ditantalum nitride (Ta2N) (#162), solute Pt atoms, Δμi ≤ 0 and vacancy E_f ≥ 0 as the only bounds on the rich limits, no limits from other compounds by r2SCAN (remark: this method missed its lab check; this route is in doubt) -> equilibrium activation energy Q for diffusion via Ta vacancies in the Ta-rich limit, measured from its lowest-energy site 5.72 eV, N-rich equilibrium activation enthalpy of diffusion via V_Ta, with its most stable site as the zero of energy 4.17 eV